DFT results

Calculations on the point defect Cu_{Sn} in BeCu₂S₄Sn (I-42m) with r²SCAN with HSE06 band edges (remark: further charges may be stable) yield a unpaired electrons (charge -1) of 2.
Calculations on a (10-1) slab of Ba₂Cd₂Cu₂S₅ (C2/m) (Cd-terminated, with S beneath, from the bulk band edges) with DFT (r2SCAN) yield an electron affinity of 3.1 eV.